Q: What does r²SCAN+rVV10 give for XeF2 adsorbed on a free monolayer of MoS2 (coverage 0.72 per nm², intact)?
A: The shortest non-bonded adsorbate Xe to surface S distance is 3.77 angstrom and the largest Xe-F bond length change, adsorbed minus free molecule is 0.008 angstrom.